Within PBE+D3(BJ), PbZnSe2 (P-6m2) is found to have a calculated direct gap Eg,dir of 0.190 eV.
MgNi2O4 (Fd-3m) (NSP calculation) was studied in DFT (r2SCAN) (remark: doubtful: it includes the strain energy of another functional's geometry), where its total energy minus that of the run with ferromagnetic starting moments equals 410.0 meV per Ni atom.
TaNbO5 (Pm) was studied in DFT-PBEsol, where its cell volume per atom equals 14 Å³/atom.
BaPbCl6 (R-3m) was studied in WC, where its cell volume per atom equals 28 Å³/atom.